Calculations on AcAlS3 (Pnma) with hybrid DFT (HSE06) yield a calculated band gap E_g of 1.7 eV.

With PBE0, we obtain for RbScTi2O6 (rubidium scandium titanium oxide) (#11) a calculated band gap E_g of 5.7 eV.

With r²SCANh, we obtain for NbVO4 (P2/c) a calculated band gap E_g of 2.1 eV.

With r²SCAN+rVV10, we obtain for wurtzite MgTe a calculated band gap E_g of 3.2 eV. As measured, it has a band gap of 3.49 eV (β, wurtzite, direct).

With hybrid DFT (HSE06), we obtain for Ra2AuAs (radium gold arsenide) (#225) a calculated band gap E_g of 1.0 eV.

With hybrid DFT (HSE06), we obtain for ordered K1.5Li0.5MgGeO4 (#29) a calculated band gap E_g of 5.3 eV.

Calculations on Cu2SiSe3 (#9) with DFT (r2SCAN) yield a calculated band gap E_g of 0.7 eV.

Calculations on Pb12Bi2Se15 (lead bismuth selenide) (#63) with hybrid DFT (HSE06) yield a calculated band gap E_g of 0.6 eV.

With DFT (r2SCAN), we obtain for AlZnCuAgSe4 (#82) a calculated band gap E_g of 0.0 eV.

Calculations on ThS2 (thorium sulfide) (#194) with hybrid DFT (HSE06) yield a calculated band gap E_g of 1.6 eV.

With DFT (r2SCAN), we obtain for K8LiTe (P3m1) a calculated band gap E_g of 0.0 eV.

Calculations on KNbS2 (R3m) with hybrid DFT (HSE06) yield a calculated band gap E_g of 1.3 eV.

Calculations on InSiTe3 (#148) with hybrid DFT (HSE06) yield a calculated band gap E_g of 1.3 eV.

Calculations on ordered Ta0.5Nb0.5O2 (#12) with hybrid DFT (HSE06) yield a calculated band gap E_g of 0.8 eV.

With r²SCANh, we obtain for ordered ZnI2.5Cl0.5 (#5) a calculated band gap E_g of 2.9 eV.

With hybrid DFT (HSE06), we obtain for ordered K0.75Na0.25GaO2 (#4) a calculated band gap E_g of 4.8 eV.